Calculated properties

Task: estimate the r2SCAN meta-GGA result for S migration by the interstitial mechanism in Ti2N in P42/mnm (at rest S takes a site of N and pushes that atom out, at the highest saddle for diffusion along [001], S next to 8 Ti and 4 N).
Answer: lower vibrational energy ħω of S perpendicular to the migration path (host atoms fixed) 58 meV and upper local-mode energy ħω_⊥ of sulfur transverse to the path (frozen host) 58 meV

Q: What does LC-ωPBE-D3(BJ)/SMD//B3LYP-D4 give for the Si-O bond cleavage of cluster Si(CH2OH)(OH)2-OSiH3 (modelling a low-k film or a silane monolayer) by aqueous HF (explicit solvation by 3 further H2O, 1 mol dm⁻³ etchant, by an associative mechanism) (remark: this method missed its lab check; the change with temperature is unreliable)?
A: The log10 of the per-bond transition state theory rate in s⁻¹ at 80 °C in 1 M etchant is 3.1.

Q: What does r2SCAN meta-GGA give for La diffusion by exchange with a vacancy in trigonal tungsten semicarbide (W2C) in No. 162 (substituting for W, as a complex with a vacant W site) (remark: this method missed its lab check)?
A: The extrinsic diffusion activation energy (fixed vacancy concentration) is 1.97 eV.

Task: estimate the rev-vdW-DF2 result for SiF2(CH3)2 adsorbed on the Pt(111) surface (remark: this method missed its lab check).
Answer: E_ads (negative if bound) -0.40 eV and formation energy w.r.t. CH4(g) + SiH4(g) + HF(g) + H2(g) -2.72 eV

Q: What does r2SCAN meta-GGA give for an O atom (bonded to 3 In and 1 Zn; 2.84 Å from the defect) at interstitial H (charge -1; as H on metal; nearest metals In at 1.9 Å, In at 2.0 Å, Zn at 2.9 Å, In at 3.1 Å and In at 3.1 Å) in a-InZnO (In:Zn = 2:1) (remark: such values missed their lab check; a learned potential made the glass; usually not the lowest form at this charge)?
A: The ¹⁷O NMR quadrupolar coupling parameter C_Q is -3.24 MHz and the quadrupolar asymmetry is 0.75.

Q: What does RPBE give for the Vac_V-B_i complex in hexagonal vanadium disilicide (VSi2) in No. 180 (in a hole beside the vacant site) (remark: not checked against measurements)?
A: The formation energy relative to that of off-center B on V's site is -0.80 eV, the E_f − E_f,min for B sites, V-rich limit bounded by zero native defect formation energy is 3.63 eV, the E_f − E_f,min for B sites, Si-rich limit bounded by zero native defect formation energy is 0.00 eV and the formation energy relative to the most stable B site, at the midpoint of the chemical potential range is 1.21 eV.

Q: What does binary-encounter-Bethe (BEB) theory on G0W0 levels//ωB97X-D3(BJ) give for gaseous SnHEt3 (name: triethylhydridotin) (remark: not checked against measurements)?
A: The Maxwellian electron-impact ionization rate coefficient at T_e = 2 eV is 6.2e-16 m³/s, the Maxwellian electron-impact ionization rate coefficient at T_e = 3 eV is 5.1e-15 m³/s, the Maxwellian electron-impact ionization rate coefficient at T_e = 5 eV is 3.3e-14 m³/s and the Maxwellian electron-impact ionization rate coefficient at T_e = 10 eV is 1.7e-13 m³/s.

Q: What does HSE06 hybrid DFT give for the O_i-O_N complex in β-silicon nitride (N site, CN = 3 (Si), d_avg = 1.74 Å, M = 1 μB (q = -2), 0 μB (q = -3)) (remark: one charge is never the lowest (negative U); one vibration describes it poorly; such values missed their lab check)?
A: The Huang–Rhys S of the final charge state -2 after a vertical transition at the geometry of charge state -3 is 35, the ħΩ (charge -2, -2/-3 configuration coordinate) is 48 meV, the Huang–Rhys S of the final charge state -3 after a vertical transition at the geometry of charge state -2 is 39, the ħΩ (charge -3, -2/-3 configuration coordinate) is 41 meV and the emission linewidth at 0 K for hole capture by the -3 charge state is 0.51 eV.